{"formula": "free pair of neutral carbon and chlorine atoms", "case": "state: lowest found, energy reference: free atoms", "xc": "scalar-relativistic LDA", "remark": "not checked against measurements", "interaction energy (0.8 Å apart) [eV]": 65.42, "interaction energy (0.9 Å apart) [eV]": 35.62, "interaction energy (1 Å apart) [eV]": 17.57, "interaction energy (1.1 Å apart) [eV]": 6.950, "interaction energy (1.2 Å apart) [eV]": 0.848, "interaction energy (1.3 Å apart) [eV]": -2.547}
{"formula": "free pair of neutral hydrogen and lead atoms", "case": "state: lowest found, energy reference: free atoms", "xc": "scalar-relativistic Hartree-Fock", "remark": "not checked against measurements; lacks spin-orbit coupling, which matters here", "interaction energy (1 Å apart) [eV]": 12.41, "interaction energy (1.1 Å apart) [eV]": 7.323, "interaction energy (1.2 Å apart) [eV]": 3.960, "interaction energy (1.3 Å apart) [eV]": 1.749, "interaction energy (1.4 Å apart) [eV]": 0.319, "interaction energy (1.5 Å apart) [eV]": -0.578}
{"formula": "free pair of neutral tin and iridium atoms", "case": "state: lowest found, energy reference: free atoms", "xc": "scalar-relativistic PBE0", "remark": "not checked against measurements; lacks spin-orbit coupling, which matters here", "interaction energy (1.1 Å apart) [eV]": 193.7, "interaction energy (1.2 Å apart) [eV]": 124.8, "interaction energy (1.3 Å apart) [eV]": 80.54, "interaction energy (1.4 Å apart) [eV]": 51.01, "interaction energy (1.5 Å apart) [eV]": 31.65, "interaction energy (1.6 Å apart) [eV]": 18.98}
{"formula": "an isolated pair of neutral Br and Xe atoms", "case": "lowest electronic state found, relative to the separate atoms", "xc": "scalar-relativistic Hartree-Fock", "remark": "not checked against measurements", "interaction energy (0.7 Å apart) [eV]": 955.9, "interaction energy (0.8 Å apart) [eV]": 585.1, "interaction energy (0.9 Å apart) [eV]": 370.8, "interaction energy (1 Å apart) [eV]": 245.9, "interaction energy (1.1 Å apart) [eV]": 168.7, "interaction energy (1.2 Å apart) [eV]": 117.7}
{"formula": "free pair of neutral gallium and tungsten atoms", "case": "state: lowest found, energy reference: free atoms", "xc": "scalar-relativistic ωB97M-V", "remark": "not checked against measurements; lacks spin-orbit coupling, which matters here", "interaction energy (1.6 Å apart) [eV]": 11.71, "interaction energy (1.8 Å apart) [eV]": 4.374, "interaction energy (2 Å apart) [eV]": 0.849, "interaction energy (2.2 Å apart) [eV]": -1.020, "interaction energy (2.4 Å apart) [eV]": -1.787}
{"formula": "an isolated pair of neutral Y and Tc atoms", "case": "lowest electronic state found, relative to the separate atoms", "xc": "scalar-relativistic LDA", "remark": "not checked against measurements", "interaction energy (0.7 Å apart) [eV]": 813.8, "interaction energy (0.8 Å apart) [eV]": 497.2, "interaction energy (0.9 Å apart) [eV]": 300.5, "interaction energy (1 Å apart) [eV]": 180.1, "interaction energy (1.1 Å apart) [eV]": 107.7, "interaction energy (1.2 Å apart) [eV]": 63.74}
{"formula": "an isolated pair of neutral H and F atoms", "case": "lowest electronic state found, relative to the separate atoms", "xc": "scalar-relativistic Hartree-Fock", "remark": "not checked against measurements", "interaction energy (0.05 Å apart) [eV]": 1932.2, "interaction energy (0.07 Å apart) [eV]": 1247.9, "interaction energy (0.1 Å apart) [eV]": 761.5, "interaction energy (0.125 Å apart) [eV]": 546.3, "interaction energy (0.15 Å apart) [eV]": 408.1, "interaction energy (0.2 Å apart) [eV]": 243.4}
{"formula": "Ca–Ca pair (neutral atoms, isolated)", "case": "state: lowest found, energy reference: free atoms", "xc": "scalar-relativistic r²SCAN", "remark": "not checked against measurements", "interaction energy (1.8 Å apart) [eV]": 6.209, "interaction energy (2 Å apart) [eV]": 3.454, "interaction energy (2.2 Å apart) [eV]": 2.091, "interaction energy (2.4 Å apart) [eV]": 1.341, "interaction energy (2.6 Å apart) [eV]": 0.909, "interaction energy (2.8 Å apart) [eV]": 0.555}
{"formula": "free pair of neutral carbon and strontium atoms", "case": "state: lowest found, energy reference: free atoms", "xc": "scalar-relativistic ωB97M-V", "remark": "not checked against measurements", "interaction energy (0.4 Å apart) [eV]": 954.6, "interaction energy (0.45 Å apart) [eV]": 692.0, "interaction energy (0.5 Å apart) [eV]": 514.6, "interaction energy (0.6 Å apart) [eV]": 302.6, "interaction energy (0.7 Å apart) [eV]": 185.5, "interaction energy (0.8 Å apart) [eV]": 113.4}
{"formula": "free pair of neutral germanium and zirconium atoms", "case": "state: lowest found, energy reference: free atoms", "xc": "scalar-relativistic LDA", "remark": "not checked against measurements", "interaction energy (2.2 Å apart) [eV]": -3.642}
{"formula": "free pair of neutral technetium and lanthanum atoms", "case": "state: lowest found, energy reference: free atoms", "xc": "scalar-relativistic r²SCAN", "remark": "not checked against measurements; r2SCAN's free Tc atom has a configuration that isn't the lowest in CCSD(T); r2SCAN's free La atom has a configuration that isn't the lowest in CCSD(T)", "interaction energy (1.1 Å apart) [eV]": 155.8, "interaction energy (1.2 Å apart) [eV]": 94.50, "interaction energy (1.3 Å apart) [eV]": 56.16, "interaction energy (1.4 Å apart) [eV]": 32.17, "interaction energy (1.5 Å apart) [eV]": 17.12, "interaction energy (1.6 Å apart) [eV]": 7.747}
{"formula": "free pair of neutral helium and molybdenum atoms", "case": "state: lowest found, energy reference: free atoms", "xc": "scalar-relativistic MP2", "remark": "not checked against measurements", "interaction energy (1.3 Å apart) [eV]": 6.041, "interaction energy (1.4 Å apart) [eV]": 4.247, "interaction energy (1.5 Å apart) [eV]": 2.910, "interaction energy (1.6 Å apart) [eV]": 2.041, "interaction energy (1.8 Å apart) [eV]": 1.094, "interaction energy (2 Å apart) [eV]": 0.652}